DFT results

[r²SCAN] H at the symmetric Σ5 (310)[001] tilt GB in W (bcc), interstitial, 1.26 solute atoms per nm²: nearest-neighbour H–W spacing (minimum) = 1.95 Å, QTAIM (Bader) atomic charge of the H solute = -0.46 e, Δδn (normal expansion, relative to clean GB) = 0.01 Å